Compound, Case, Functional, Remark, Shortest bond from adsorbate O to surface Ti [Å]
O3 adsorbed on TiN(111) terminated by a complete O layer on the sites of the next N layer, "molecular adsorption, coverage 1.08 nm⁻²", vdW-DF2, "an idealized termination; at best metastable, as a reacted form is lower in r2SCAN+rVV10; a bond of the surface opens", 1.92